formula  system  theory  result
the second intermediate in the aqueous cleavage of the Ga-P bond of Ga(OH)2(H2O)-PH2 (a cluster model of GaP) by H3PO4  2 further explicit waters, etchant at 1 mol/L, a path on which the metal first binds the new group; at this point: with the bond whole and a new group other than water on the metal  B3LYP-D4/C-PCM  Ga(central)–P(leaving) bond length 2.660 angstrom
third transition state (TS3) in the aqueous H2O2 oxidation of the Ga-P bond of the Ga(OH)2(H2O)-PH2 cluster model of GaP  2 further explicit waters, etchant at 1 mol/L, multistep oxidation; at this point: P-O forms, Ga-P breaks, O-O breaks and H transfer  B3LYP-D4/C-PCM  Ga(central)–P(leaving) bond length 2.911 angstrom; magnitude of the imaginary wavenumber 568 cm-1